First-principles data

[SevenNet-l3i5 (machine-learned potential)] ordered Sn₀.₅Ge₀.₂₅Si₀.₂₅ (space group P3m1), As atom occupying a Si lattice site (next to 4 Sn), site fraction 1/8: substitution energy = 0.00 eV
[r2SCAN+D3(BJ)] ordered KMg₀.₅Zn₀.₅F₃ (space group Fm-3m): volume = 12.8 Å3/atom
[r2SCAN+D3(BJ)-ATM] ordered HfTe₁.₅S₁.₅, Zr atom occupying a Hf lattice site (10-fold site) in a sheet, doped with 12.5% zirconium, biaxially strained in-plane by +1% (remark: doubtful): work function φ = 4.81 eV
[SevenNet-0+D3(BJ) (machine-learned potential)] LaBiO₂I₂ (space group P4mm), 2D slab, 1 ML: energy of cleavage = 0.32 J m-2
[DFT (LDA)] Zr₃CN₂ (space group P-3m1): density of states within about 0.2 eV of the Fermi energy = 0.300 states/eV per atom
[PBEsol+D3] ordered In₀.₅Ga₀.₅Se₀.₇₅S₀.₂₅, 2D slab (remark: doubtful): ionization potential = 6.02 eV
[DFT-r2SCAN] CaCuP (space group P6₃/mmc), S atom occupying a P lattice site, site fraction 1/8: substitution energy = 0.03 eV
[DFT-r2SCAN] LaScTe (100) surface (space group P4/nmm), 6.7-Å-thick slab: γ_surf = 0.88 J m-2
[DFT-PBEsol] Nb₅VAs₂ (space group P-4m2): density of states within about 0.4 eV of the Fermi energy = 0.602 states/eV per atom, mixing enthalpy with respect to Pm-3n V₃As and Pm-3n Nb₃As = 35.48 meV/atom
[DFT-PBE] ScTaMnCo (space group P4mm), (110) surface, 10.8 Å film (remark: doubtful): work function φ = 4.14 eV
[PBE+D3(BJ)] FeNbSe₄ (space group Cm), 2D slab, 1 ML: work function φ = 4.71 eV
[DFT-PBEsol] MgZn2Te3 (space group P3m1), neutral Te vacancy (next to 1 Mg and 3 Zn), 24-atom cell, from the pure elements: defect formation enthalpy ΔHf = 3.17 eV
[SevenNet-0 (machine-learned potential)] InAl₂AsBi₂ (010) surface (space group Cm), 6.7-Å-thick slab: γ_surf = 0.32 J m-2
[PET-OMat-S (machine-learned potential)] ordered In₀.₂₅Ga₀.₂₅Al₀.₅As₀.₅Sb₀.₅ (space group Fmm2): shear modulus (VRH average) = 28.82 GPa, polycrystalline Young's modulus (Hill) = 72.81 GPa, highest Γ-point phonon frequency of the simulation cell = 321.6 cm^-1, mixing enthalpy with respect to Pmm2 GaAlAsSb and Pmm2 InAlAsSb = -0.397 meV/atom
[RPBE] cassiterite (SnO₂), neutral vacant Sn site, calculated in a cell of 24 atoms: total spin magnetic moment of the cell = 4 μB, largest local magnetic moment (spin contribution) = 0.651 μB
[DFT-PBE] rock-salt NiO (remark: not the ground state): total magnetic moment per atom = 0.88 μB/atom